DFT-r2SCAN gives a slab model of the (0001) surface of TaRh3 (approximately 11 Å thick, with Co on the outermost Rh sites) a density of states within about 0.2 eV of the Fermi level of 0.671 states/eV per atom, a spin polarisation near the Fermi level of -54.94 % and a largest spin moment on one atom of 1.762 μB.

DFT-PBEsol predicts that Rb substituting for Ba (site 2 of 2) in Ba3Zr2TiO9 in P-3m1 (1 in 9) has a largest spin moment on one atom of 0.047 μB.

rev-vdW-DF2 gives Pt substituting for Pd in Pd3Te8 in R-3 (1 in 9) a density of states within about 0.4 eV of the Fermi level of 0.530 states/eV per atom.

DFT-HSE06 gives the (001) surface of VW5Mo6 in Immm (19.9 Å film) a calculated band gap of 0.00 eV.